Q: What does VASP (PBEsol with hybrid band edges) give for aluminum-doped 4H-SiC with a doping concentration of 10^20.1 cm⁻³, grown at 1475 °C and anion share 1?
A: The common logarithm of the number of holes per cubic centimeter is 17.25, the base-10 logarithm of the compensating charge per cubic centimeter is 18.4 and the μ − μ_sat is 0.503 eV.

Q: What does VASP (PBEsol) give for GaSb with 12% AlSb, doped with 10^19.8 cm⁻³ Zn, grown at 550 °C with anion share 1?
A: The common logarithm of the number of holes per cubic centimeter is 19.80, the EA − EV is 0.0129 eV, the base-10 logarithm of the compensating charge per cubic centimeter is 14.65, the solid solubility as log10(atoms/cm³) is 20.71 and the μ − μ_sat is -0.532 eV.